Within HISS, near-interface N vacancy in Si$_{3}$N$_{4}$/Si(111) (at a depth of 5.4 Å in amorphous Si$_{3}$N$_{4}$ from interface 1, 3-fold coordinated by Si) (remark: one site in one model; a metastable level in HSE06; the defect moves or rebonds away from this site; the same calculation in HSE06 missed its lab check) is found to have an energy of the 0/-1 charge transition level above the valence-band maximum of silicon of 0.14 eV. H interstitial near the HfSiO$_{4}$–Si(001) interface (0.2 Å into amorphous HfSiO$_{4}$ from interface 2 (lower Si(001)/HfSiO$_{4}$ interface), bonded to 1 O at charge +1 and to 1 Si at charge -1) was studied in HISS (remark: one site in one model; the same calculation in HSE06 missed its lab check), where its energy of the 0/-1 charge transition level above the valence-band maximum of silicon equals 1.06 eV. a vacant O site near the interface of the Al$_{2}$O$_{3}$/SiO$_{2}$ stack on the (001) face of Si (0.9 Å deep in a-SiO$_{2}$ on the lower Si(001) face, interface 4, 2 Si neighbours) was studied in HSE (remark: one site in one model; one charge is only metastable; includes a wider rearrangement of the stack; this method missed its lab check), where its energy of the +2/0 charge transition level above the valence-band maximum of silicon equals -0.79 eV, its E$_{c}$ − E(+2/0), Si equals 1.92 eV, its E$_{t}$ − E$_{v}$ (+2/0), a-Al$_{2}$O$_{3}$ equals 2.38 eV, its energy from the +2/0 transition level up to the amorphous Al$_{2}$O$_{3}$ CBM equals 3.06 eV, its E$_{t}$ − E$_{v}$ (+2/0), a-SiO$_{2}$ equals 2.87 eV and its energy from the +2/0 transition level up to the amorphous SiO$_{2}$ CBM equals 4.61 eV. N on Si's site near the interface of pseudomorphic Si0.75Ge0.25 on Si(001) (2.4 Å into the Si from interface 1, at a site bonded to 4 Si) was studied in HSE (remark: one site in one model; this method missed its lab check), where its energy of the 0/-1 charge transition level above the valence-band maximum of silicon equals 0.88 eV and its E$_{c}$ − E(0/-1), Si equals 0.24 eV. Within TASK, interstitial H near the interface of SiO2 on Si(001) (model 2) (1.1 Å into the Si from interface 1, bonded to 2 Si at charge +1, bonded to 1 Si at charge -1) (remark: one site in one model; a metastable level in HSE06; includes a wider rearrangement of the stack; its depth differs with its charge; the same calculation in HSE06 missed its lab check) is found to have an energy of the 0/-1 charge transition level above the valence-band maximum of silicon of 0.61 eV. N_Si + H near the Si$_{4}$O$_{5}$N$_{2}$/Si(001) interface (distance from interface 1 into the Si: 2.1 Å) was studied in TASK (remark: one site in one model; one charge is only metastable; the passivant doesn't stay bonded at the defect; includes a wider rearrangement of the stack; the same calculation in HSE06 missed its lab check), where its energy of the +1/0 charge transition level above the valence-band maximum of silicon equals -1.12 eV. Within TASK, interstitial H near the interfaces of ZrO$_{2}$ over SiO$_{2}$ on Si(001) (0.3 Å into amorphous SiO$_{2}$ from interface 4 (lower Si(001)/SiO$_{2}$ interface), bonded to 1 O at charge +1 and to 1 Si at charge -1) (remark: one site in one model; one charge is only metastable; its depth differs with its charge; the same calculation in HSE06 missed its lab check) is found to have an energy of the 0/-1 charge transition level above the valence-band maximum of silicon of -0.39 eV. Within HISS, near-interface Hf_Si in the HfO$_{2}$/Si(001) system (1.3 Å into the Si from interface 2, the lower (001) face of Si against HfO2, at a site bonded to 4 Si) (remark: one site in one model; includes a wider rearrangement of the stack) is found to have an energy of the 0/-2 charge transition level above the valence-band maximum of silicon of 1.38 eV. Within HSE, an N vacancy with added 2 H near the interface of Si2N2O on Si(001) (0.2 Å into the Si from interface 1) (remark: one site in one model; one charge is only metastable; the passivant doesn't stay bonded at the defect; the defect moves or rebonds away from this site; this method missed its lab check) is found to have an energy of the +3/+1 charge transition level above the valence-band maximum of silicon of -0.48 eV and an energy of the +2/+1 charge transition level above the valence-band maximum of silicon of -1.01 eV. interstitial O near the interfaces of Hf$_{0.5}$Zr$_{0.5}$O$_{2}$ over SiO$_{2}$ on Si(001) (0.1 Å into the Si from interface 4 (lower Si(001) face against SiO$_{2}$), q=0 bonding 2 Si, q=-2 bonding 2 Si) was studied in HISS (remark: one site in one model; one charge is only metastable; the defect moves or rebonds away from this site; not converged with the cell's size; its depth differs with its charge; the same calculation in HSE06 missed its lab check), where its energy of the 0/-2 charge transition level above the valence-band maximum of silicon equals 2.31 eV and its energy of the -1/-2 charge transition level above the valence-band maximum of silicon equals 2.17 eV. a Si vacancy near the interface of Al2O3 on Si(001) (0.2 Å into the Si from interface 1, the upper (001) face of Si against Al2O3, at a site bonded to 2 O + 2 Si) was studied in HISS (remark: one site in one model; one charge is only metastable; includes a wider rearrangement of the stack; the carrier is trapped on other atoms nearby; its rebonding leaves an atom further out short of a bond; not converged with the cell's size; the same calculation in HSE06 missed its lab check), where its energy of the -1/-2 charge transition level above the valence-band maximum of silicon equals 1.78 eV.